{"compound": "chalcopyrite CuTlS2", "method": "r2SCAN with spin-orbit coupling", "E_inv (r2SCAN, negative for inverted bands) [eV]": -0.66}
{"compound": "TlSbTe2", "space_group": "R-3m", "method": "r2SCAN with spin-orbit coupling", "E_inv (r2SCAN, negative for inverted bands) [eV]": -0.06}
{"compound": "thallium bismuth telluride", "space_group": "R-3m", "method": "r2SCAN with spin-orbit coupling", "E_inv (r2SCAN, negative for inverted bands) [eV]": -0.24}
{"compound": "CaSb4Te7", "space_group": "P-3m1", "method": "r2SCAN with spin-orbit coupling", "E_inv (r2SCAN, negative for inverted bands) [eV]": 0.03}
{"compound": "ZnTl2GeTe4", "space_group": "I-42m", "method": "r2SCAN with spin-orbit coupling", "E_inv (r2SCAN, negative for inverted bands) [eV]": 1.05}